DFT results

- 4H-SiC (space group P63mc), F on C's site next to a vacancy of C, 4H polytype, charge +2, spin 1/2, on the quasi-cubic site of C and the quasi-cubic site of C, about C1 symmetry, nucleus: C with 4 Si at 1.86 to 1.90 Å, 4.85 Å from the atom with the most spin: DD-PBE0 on HSE06 geometries ¹³C Fermi contact term a 24.6 MHz, dipolar ¹³C hyperfine coupling constant T (A∥ = a_iso + 2T) 4.79 MHz, N↑ − N↓ in the atom's Voronoi cell 0.050 electrons
- cubic diamond (C), substitutional arsenic, charge 0, spin 1/2, about C3v symmetry, nucleus: C with 3 C at 1.52 Å and 1 As at 1.79 Å, 1.79 Å from the atom with the most spin: HSE (remark: the cell is far too small for this state) ¹³C Fermi contact term a 88.7 MHz, dipolar ¹³C hyperfine coupling constant T (A∥ = a_iso + 2T) 2.13 MHz, N↑ − N↓ in the atom's Voronoi cell 0.031 electrons, s-projected spin magnetization within the atom's PAW sphere 0.011 electrons, p contribution to the site's PAW-sphere spin magnetisation 0.013 electrons
- alpha-quartz SiO2, defect pair of carbon replacing oxygen and gallium replacing silicon, charge -1, spin 1, about C1 symmetry, nucleus: C with 1 Si at 1.77 Å and 1 Ga at 1.89 Å, part of the defect and with the most spin: HSE ¹³C Fermi contact term a 103 MHz, dipolar ¹³C hyperfine coupling constant T (A∥ = a_iso + 2T) -36.3 MHz, N↑ − N↓ in the atom's Voronoi cell 1.702 electrons, s-projected spin magnetization within the atom's PAW sphere 0.057 electrons, p contribution to the site's PAW-sphere spin magnetisation 0.792 electrons